Formula, Case, Theory, Remark, Result
silicon (100) surface in the 2×1 reconstruction with one fluorine atom at each end of every dimer, "etch step (*Si)2(*SiF)SiF + HF(g) → (*Si)2SiF2 + *SiHF (HF breaking the Si-Si dimer bond; biaxially strained by -2%), 1.14 nm² surface cell", transition-state theory on RPBE//r2SCAN+rVV10, r2SCAN+rVV10 missed its lab check on barriers, decadic logarithm of the barrier-crossing frequency per vacant site in s⁻¹ from the gas at 1 Torr and 25 °C -22.6; decadic logarithm of the barrier-crossing frequency per vacant site in s⁻¹ from the gas at 1 Torr and 250 °C -11.7; decadic logarithm of the barrier-crossing frequency per vacant site in s⁻¹ from the gas at 1 Torr and 600 °C -5.8
"silanol-terminated alpha-cristobalite SiO₂ (101) surface, 4.9 OH nm⁻², all single silanols", "etch step (*O)3Si(OH) + HI(g) → (*O)3SiI + H2O(g) (HI replacing OH), 1.63 nm² surface cell", transition-state theory on HSE06-D3(BJ)//r2SCAN+rVV10, r2SCAN+rVV10 missed its lab check on barriers, "common logarithm of the reaction frequency per free site in s⁻¹ at 25 °C, gas supplied at 1 Torr -9.7; common logarithm of the reaction frequency per free site in s⁻¹ at 250 °C, gas supplied at 1 Torr -4.7; common logarithm of the reaction frequency per free site in s⁻¹ at 600 °C, gas supplied at 1 Torr -2.0; log10 k_ads→TS (s⁻¹) at 25 °C, adsorbed state as reactant -4.7; log10 k_ads→TS (s⁻¹) at 250 °C, adsorbed state as reactant 2.5; log10 k_ads→TS (s⁻¹) at 600 °C, adsorbed state as reactant 6.4"
clean Ga-adatom GaN(0001)-(2×2) surface, "reaction GeH4(g) → GeH3* + H* (dissociative adsorption; GeH3 goes to the Ga rest atom and H to the Ga adatom) at an adatom and the nearest rest atom (bare Ga and bare Ga), 1.05 nm² surface cell", transition-state theory on HSE06-D3(BJ)//r2SCAN+rVV10, r2SCAN+rVV10 missed its lab check on barriers, "log10 of the number of barrier crossings per second per free site from the gas at 1 Torr, 700 °C 4.0; log10 of the number of barrier crossings per second per free site from the gas at 1 Torr, 900 °C 4.0; log10 of the number of barrier crossings per second per free site from the gas at 1 Torr, 1100 °C 4.1; log10 k_ads→TS (k in s⁻¹) at 700 °C 10.0; log10 k_ads→TS (k in s⁻¹) at 900 °C 10.5; log10 k_ads→TS (k in s⁻¹) at 1100 °C 10.8"
clean Ge(111)-2×2 with adatoms, "reaction Si2H6(g) → SiH3* + SiH3* (dissociative adsorption; SiH3 goes to the Ge adatom and SiH3 to the Ge rest atom) at an adatom and the nearest rest atom (bare Ge and bare Ge), 1.66 nm² cell", transition-state theory on rev-vdW-DF2//r2SCAN+rVV10, r2SCAN+rVV10 missed its lab check on barriers, "log10 of the number of barrier crossings per second per free site from the gas at 1 Torr, 300 °C -3.2; log10 of the number of barrier crossings per second per free site from the gas at 1 Torr, 400 °C -2.3; log10 of the number of barrier crossings per second per free site from the gas at 1 Torr, 500 °C -1.7; log10 k_ads→TS (k in s⁻¹) at 300 °C 3.5; log10 k_ads→TS (k in s⁻¹) at 400 °C 4.6; log10 k_ads→TS (k in s⁻¹) at 500 °C 5.5"
clean (0001) face of α-phase Al₂O₃, "etch step PF3(g) → F (on 1 Al) + PF2 (on 1 Al and 1 O) (PF3 breaking its P-F bond), 1.37 nm² surface cell", transition-state theory on RPBE//r2SCAN+rVV10, not checked against measurements, decadic logarithm of the barrier-crossing frequency per vacant site in s⁻¹ from the gas at 1 Torr and 250 °C -3.2; decadic logarithm of the barrier-crossing frequency per vacant site in s⁻¹ from the gas at 1 Torr and 600 °C -1.5
"Si₀.₅Ge₀.₅(100)-(2×1), with one Cl on each dimer atom", "etch step (*Si)2GeCl2 + Cl2(g) → (*Si)GeCl3 + *SiCl (Cl2 breaking the Ge-Si back bond; once the site has reacted with 1 Cl2), starting geometry around one Ge atom: Ge-Cl bonds of 2.14 and 2.24 Å, Ge-Si bonds of 2.37 and 2.46 Å, in a cell of 1.22 nm²", transition-state theory on HSE06-D3(BJ)//r2SCAN+rVV10 with a CCSD(T) cluster correction, r2SCAN+rVV10 missed its lab check on barriers; a lower path may exist; includes the strain of a crowded layer; one random arrangement of the alloy, "common logarithm of the reaction frequency per free site in s⁻¹ at 25 °C, gas supplied at 1 Torr -10.7; common logarithm of the reaction frequency per free site in s⁻¹ at 250 °C, gas supplied at 1 Torr -5.1; common logarithm of the reaction frequency per free site in s⁻¹ at 600 °C, gas supplied at 1 Torr -2.1; log10 k_ads→TS (s⁻¹) at 25 °C, adsorbed state as reactant -4.2; log10 k_ads→TS (s⁻¹) at 250 °C, adsorbed state as reactant 2.5"
4H-SiC(0001̄):H surface, "reaction Al(CH3)3(g) + H* → Al(CH3)2* + CH4(g) (exchange with a surface group; the two bonds swap partners) at a surface C atom, 0.98 nm² supercell", transition-state theory on HSE06-D3(BJ)//r2SCAN+rVV10 with a ωB97M-V cluster correction, not checked against measurements, "log10 of the number of barrier crossings per second per free site from the gas at 1 Torr and 1100 °C -4.2; log10 of the number of barrier crossings per second per free site from the gas at 1 Torr and 1350 °C -3.5; log10 of the number of barrier crossings per second per free site from the gas at 1 Torr and 1600 °C -3.0; log10 surface reaction rate constant (s⁻¹, from the adsorbed state, 1100 °C) 5.2; log10 surface reaction rate constant (s⁻¹, from the adsorbed state, 1350 °C) 6.0; log10 surface reaction rate constant (s⁻¹, from the adsorbed state, 1600 °C) 6.6"
amorphous Si₃N₄ surface terminated with 4.3 NH₂ and 4.3 NH per nm², "etch step (*N)3Si(OH) + H2O(g) → (*N)2Si(OH)2 + *NH (H2O breaking the Si-N back bond, with a neighbouring group of the surface as the proton's relay), 1.16 nm² slab cell, reaction at the Si with starting bonds of 1.65 Å to O and 1.74, 1.75 and 1.77 Å to N, of which the 1.75 Å one is cleaved", transition-state theory on r2SCAN+rVV10, "this method missed its lab check on barriers; its edge-sharing tetrahedra may be unusually reactive; one patch of a glass that a learned potential made; one site of one small amorphous model; the surface is metastable, as it has a lower form", decadic logarithm of the barrier-crossing frequency per vacant site in s⁻¹ from the gas at 1 Torr and 25 °C -24.5; decadic logarithm of the barrier-crossing frequency per vacant site in s⁻¹ from the gas at 1 Torr and 250 °C -13.3; decadic logarithm of the barrier-crossing frequency per vacant site in s⁻¹ from the gas at 1 Torr and 600 °C -7.2; log10 of the elementary-step rate constant in s⁻¹ from the adsorbed state at T = 25 °C -23.0; log10 of the elementary-step rate constant in s⁻¹ from the adsorbed state at T = 250 °C -7.9; log10 of the elementary-step rate constant in s⁻¹ from the adsorbed state at T = 600 °C 0.2
"clean Si(001)-2×1, with one Sn atom in the nearest like top site that isn't bonded to the site", "reaction PH3(g) → PH2* + H* (dissociative adsorption) at the two atoms of one dimer (bare Si and bare Si), 2.36 nm² cell", transition-state theory on RPBE//r2SCAN+rVV10, r2SCAN+rVV10 missed its lab check on barriers, "log10 of the number of barrier crossings per second per free site from the gas at 1 Torr, 400 °C 1.7; log10 of the number of barrier crossings per second per free site from the gas at 1 Torr, 600 °C 1.8; log10 of the number of barrier crossings per second per free site from the gas at 1 Torr, 800 °C 2.0; log10 of the number of barrier crossings per second per free site from the gas at 1 Torr, 1000 °C 2.1"